Computed values

HSE06 with spin–orbit coupling gives electrons in CaSnO3 (Cmcm) a Seebeck coefficient at 300 K and a carrier concentration of 1e+18 cm⁻³ of -357 μV/K, a Seebeck coefficient at 300 K and a carrier concentration of 1e+19 cm⁻³ of -172 μV/K and a Seebeck coefficient at 300 K and a carrier concentration of 1e+20 cm⁻³ of -49 μV/K.